First-principles data

U4K3O13 (Cmcm, No. 63) | r2SCAN+U | largest atomic moment: 0.88 μB | magnetisation: 0.04 T | lead of parallel spins over the best other order: 372 meV per magnetic atom
GdTiN2 (R-3m) | DFT (PBE) | largest atomic moment: 6.77 μB | magnetisation: 1.64 T | size of the spin polarisation at Fermi level: 18 % | lead of parallel spins over the best other order: 4 meV per magnetic atom
MnBi2O3F3 (Cc, No. 9) | r2SCAN+rVV10 | largest atomic moment: 3.17 μB | magnetisation: 0.00 T | lead of parallel spins over the best other order: -1 meV per magnetic atom
Mn3SrBaAs4 (Amm2, No. 38) | r2SCAN meta-GGA | largest atomic moment: 3.93 μB | magnetisation: 0.00 T | lead of parallel spins over the best other order: -453 meV per magnetic atom
Co2NCl (Pna21, No. 33) | r2SCAN+rVV10 | largest atomic moment: 1.89 μB | magnetisation: 0.00 T
Cr2BaF7 (Imma, No. 74) | DFT (PBE) | largest atomic moment: 2.91 μB | magnetisation: 0.49 T | size of the spin polarisation at Fermi level: 100 % | lead of parallel spins over the best other order: 21 meV per magnetic atom
AlZn3La2 (P6/mmm, No. 191) | r2SCAN meta-GGA | largest atomic moment: 0.16 μB | magnetisation: 0.08 T | size of the spin polarisation at Fermi level: 19 % | lead of parallel spins over the best other order: 9 meV per magnetic atom
HfTi2NbGe (I4/mmm) | r2SCAN meta-GGA | largest atomic moment: 0.68 μB | magnetisation: 0.22 T | size of the spin polarisation at Fermi level: 5 % | lead of parallel spins over the best other order: -1 meV per magnetic atom
MoVO2F4 (I4/m, No. 87) | r2SCAN+rVV10 | largest atomic moment: 1.23 μB | magnetisation: 0.00 T | size of the spin polarisation at Fermi level: 0.0 % | lead of parallel spins over the best other order: -11 meV per magnetic atom
CsRu2Se3 (Cmcm) | r2SCANh | largest atomic moment: 0.69 μB | magnetisation: 0.00 T
TiCrRb2Cl6 (C2, No. 5) | r2SCAN+U+rVV10 | largest atomic moment: 3.40 μB | magnetisation: 0.00 T
Ta2Ti7C6 (R-3, No. 148) | r2SCAN meta-GGA (remark: the magnetic order is undecided) | largest atomic moment: 0.14 μB | magnetisation: 0.10 T | size of the spin polarisation at Fermi level: 38 % | lead of parallel spins over the best other order: 0.8 meV per magnetic atom
Cs3Fe8As8 (P4/mmm) | r2SCAN meta-GGA | largest atomic moment: 2.84 μB | magnetisation: 0.00 T | size of the spin polarisation at Fermi level: 0.0 % | lead of parallel spins over the best other order: -351 meV per magnetic atom
Mo2O5 (C2/c, No. 15) | r2SCAN+U | largest atomic moment: 0.64 μB | magnetisation: 0.29 T | size of the spin polarisation at Fermi level: 100 % | lead of parallel spins over the best other order: 7 meV per magnetic atom
SnGaEu (P63/mmc, No. 194) | r2SCAN meta-GGA | largest atomic moment: 6.91 μB | magnetisation: 1.02 T | size of the spin polarisation at Fermi level: 72 % | lead of parallel spins over the best other order: 0.0 meV per magnetic atom
GaCoZr (P-62m, No. 189) | r2SCAN meta-GGA | largest atomic moment: 0.98 μB | magnetisation: 0.07 T | size of the spin polarisation at Fermi level: 6 % | lead of parallel spins over the best other order: -27.3 meV per magnetic atom